Within GGA-PBEsol, a (110)-oriented AuGeP2 surface (I-42d) (9.8 Å film) is found to have a work function of 5.07 eV.
Sr6AlGaO2 (Fm-3m) was studied in r²SCAN, where its volume equals 27.2 Å³/atom.
Within SevenNet-l3i5 (machine-learned potential), Hf5SnSb2 (I4/mcm) is found to have an elastic constant C44 of 26.59 GPa, a Poisson's ratio (Hill average) of 0.371, a longitudinal speed of sound in a polycrystal of 3.731 km/s, a transverse speed of sound in a polycrystal of 1.691 km/s and an elastic Debye temperature of 203.2 K.
a (101)-oriented ordered RhIn0.2Al0.8 surface (P4/mmm) (8.7 Å film) was studied in vdW-DF3-opt2, where its work function equals 4.17 eV.